First-principles data

With MS0, we obtain for a neutral F interstitial in Ca6FeN5 [P63/mcm] (24-atom cell) (remark: doubtful: the average over energy may be far from the value at the Fermi level itself, and can even change the other way) a density of states within about 0.4 eV of the Fermi level of 0.077 states/eV per atom and a spin polarisation near the Fermi level of 76.22 %. Calculations on an Y_K center in rhombohedral perovskite KNbO3 (1 out of 7) with r²SCAN yield a lattice constant a of 5.661 Å, a lattice constant c of 6.939 Å, a mean distance from the doped site to its 12 nearest neighbours of 2.763 Å and a change in volume per atom of -1.365 %. With MACE-MPA-0 (machine-learned potential), we obtain for GaPOS3 [P1, no. 1] an energy of formation of -0.82 eV/atom. Calculations on CoAgCu3 [I4mm, no. 107] with r2SCAN+rVV10 yield a density of states within about 0.4 eV of the Fermi level of 0.452 states/eV per atom, a spin polarisation near the Fermi level of -42.54 % and a largest spin moment on one atom of 1.940 μB. With MS-B86bl, we obtain for a Vac_Pt[0] center (site 1 of 4) in Pt2Cu [P3m1, no. 156] (36-atom simulation cell) a density of states within about 0.4 eV of the Fermi level of 0.838 states/eV per atom. Calculations on NbW2S3Te3 [Cm, no. 8] with r2SCAN+rVV10+SOC yield a density of states within about 0.4 eV of the Fermi level of 0.323 states/eV per atom. With HSE06, we obtain for a S_Te[0] center (site 1 of 6) in Mg2Zn5STe6 [R3m, no. 160] (42-atom simulation cell) (remark: doubtful: the cells may differ in a second way, such as a distortion that only some of them made, so their differences needn't come from the stated change) a largest shift of a host atom of 0.519 Å. Calculations on Nb substituting for Hf in ScHfZr6 [Amm2] (1 in 4) with r²SCAN yield a lattice constant a of 5.117 Å, a lattice constant b of 6.487 Å, a lattice constant c of 11.20 Å, a mean distance from the doped site to its 12 nearest neighbours of 3.175 Å and a change in volume per atom of -0.689 %. With GGA-PBEsol, we obtain for ordered Sn0.4375Si0.0625Ge0.5 [Cm, no. 8] a density of states within about 0.4 eV of the Fermi level of 0.152 states/eV per atom. Calculations on the (11-20) face of RuRh2 [P-3m1, no. 164] (4.0 Å slab) with HSE06 yield a work function of 4.09 eV. With HSE06, we obtain for an I_S center (site 1 of 4) in 6R-TaS2 (I doping level: 2.78%) (remark: doubtful: the cells may differ in a second way, such as a distortion that only some of them made, so their differences needn't come from the stated change) a density of states within about 0.4 eV of the Fermi level of 0.334 states/eV per atom. With HSE06, we obtain for Sb substituting for As in SrRh2As2 [I4/mmm] (1 in 10) a substitution energy of 0.48 eV. Calculations on LaMnOTe2 [C2/m, no. 12] with r2SCAN+rVV10 (remark: not the ground state) yield a density of states within about 0.4 eV of the Fermi level of 0.207 states/eV per atom and a largest spin moment on one atom of 4.159 μB. With r²SCAN, we obtain for Y3Ir2In4 [P-6, no. 174] an energy of formation of -0.78 eV/atom. Calculations on a (10-10) film of Zr6Ga2Al (about 13 Å thick, orientation given in the ordered crystal's axes, with indium in place of the outermost gallium) with r²SCAN yield a density of states within about 0.2 eV of the Fermi level of 1.222 states/eV per atom. With HSE06, we obtain for the (10-10) face of ZrNi2Si [P6_3/mmc, no. 194] (3.4 Å slab) a calculated band gap of 0.00 eV. Calculations on the (100) surface of NbMo [P4/nmm] (9.0 Å film) with r²SCAN (remark: doubtful) yield a density of states within about 0.2 eV of the Fermi level of 0.872 states/eV per atom. With HSE06, we obtain for a (010) film of CaMgO2 (thickness ~9 Å, Zn replacing the outermost Mg atoms) a calculated smallest direct gap of 4.220 eV. Calculations on Mg2Sc2Cu [I4/mmm, no. 139] with r²SCAN yield a lattice constant a of 3.278 Å and a lattice constant c of 19.24 Å. Calculations on Ti2RhSi2 [P4/mbm] with SCAN yield a density of states within about 0.4 eV of the Fermi level of 0.493 states/eV per atom. Calculations on a Vac_Ba[0] center (site 2 of 2) in Ba2NiGe [R3m, no. 160] (supercell size: 28 atoms, reference: pure elements) with optPBE-vdW (remark: doubtful: it includes the strain energy of another functional's geometry) yield a defect formation energy of 2.01 eV. Calculations on K2NiF4-type Cs2AgF4 [I4/mmm, no. 139] with HSE06 yield a calculated band gap of 0.00 eV. Experimentally, Cs2AgF4 (phase not stated) has an optical gap of 2.2 eV (optical absorption). With GGA-PBEsol, we obtain for a Mg_W center in tetragonal WO3 [P4/ncc, no. 130] (1 out of 8) (remark: doubtful: the cells may differ in a second way, such as a distortion that only some of them made, so their differences needn't come from the stated change) a substitution energy of 7.94 eV. Calculations on the (110) face of VCrRuGa [F-43m, no. 216] (4.2 Å slab) with PBEsol+SOC (remark: doubtful) yield a net moment of 0.56 μB/atom.